DFT results

Within optB88-vdW//rev-vdW-DF2, the reaction MoF* + H* → Mo* + HF* on Si-terminated hexagonal MoSi2(10-11) (remark: the same calculation in rev-vdW-DF2 missed its lab check; the saddle is only one stage's, and another may be higher; DFT didn't follow the whole path) is found to have a transition-state energy relative to the separately adsorbed reactants of 2.11 eV.